First-principles data

We ran rev-vdW-DF2 on P_Te in hexagonal MoSeTe [P-6m2] (1 in 8) and found that its lattice constant a is 3.380 Å, its lattice constant c is 13.49 Å, its mean distance from the doped site to its 3 nearest neighbours is 2.431 Å and its change in volume per atom is -2.353 %. When Ga_Zn (site 5 of 5) in rhombohedral Mg2O7Zn5 [R3m] (1 in 15) is calculated with PBE, the lattice constant a is 3.280 Å, the lattice constant c is 55.92 Å, the mean distance from the doped site to its 4 nearest neighbours is 1.920 Å and the change in volume per atom is 0.627 %. When Ta substituting for W in WMoS4 [P-6m2] (1 in 4) is calculated with r2SCAN+D3(BJ), the lattice constant a is 3.196 Å, the lattice constant c is 12.20 Å, the mean distance from the doped site to its 6 nearest neighbours is 2.432 Å and the change in volume per atom is 0.392 %. We ran PBEsol on hexagonal B4TaTi [P6/mmm] and found that its lattice constant a is 3.057 Å and its lattice constant c is 6.450 Å. We ran PBE on cubic ordered Ga0.75Al0.25N [P-43m] and found that its lattice constant a is 4.514 Å. We ran PBE on Ga_Cd (site 1 of 2) in monoclinic ordered Cd0.4Zn0.6S [Cm] (1 in 6) and found that its lattice constant a is 6.849 Å, its lattice constant b is 3.954 Å, its lattice constant c is 16.62 Å and its change in volume per atom is -0.231 %. We ran PBE on rhombohedral ordered Sc0.5Al0.5N [R-3m] and found that its lattice constant a is 3.049 Å, its lattice constant c is 29.81 Å, its density is 4.148 g/cm³, its mean distance to the nearest neighbour is 2.138 Å and its shortest distance between two atoms is 2.092 Å. When rhombohedral LiNaNb2O6 [R3] is calculated with r2SCAN, the lattice constant a is 5.340 Å and the lattice constant c is 13.87 Å. When a 2D sheet of tantalum disulfide is calculated with PBEsol, the lattice constant a is 3.329 Å, the mean distance to the nearest neighbour is 2.457 Å, the height between the outermost atoms is 3.061 Å and the mean distance from S to its 3 nearest neighbours is 2.457 Å. When I_Se in trigonal Ga3InS3Se [P3m1] (1 in 4) is calculated with PBE+D3(BJ), the lattice constant a is 3.730 Å, the lattice constant c is 15.94 Å, the mean distance from the doped site to its 3 nearest neighbours is 2.813 Å and the change in volume per atom is 1.882 %. When hexagonal O8Sn3Zn2 [P63mc] is calculated with r2SCAN, the lattice constant a is 6.264 Å and the lattice constant c is 9.310 Å. When Bi_Se in beta-gallium selenide (25% Bi) is calculated with PBE+D3(BJ), the lattice constant a is 3.761 Å, the lattice constant c is 16.69 Å, the mean distance from the doped site to its 3 nearest neighbours is 2.812 Å and the change in volume per atom is 4.106 %.